First-principles data

Pb2LaNbS5O (Pmm2) by PBEsol (remark: doubtful: the cell and its end members may not have kept one structure) -> enthalpy of mixing ΔH_mix from the Pmm2 end members Pb2LaNbO6 and Pb2LaNbS6 2.814 meV atom⁻¹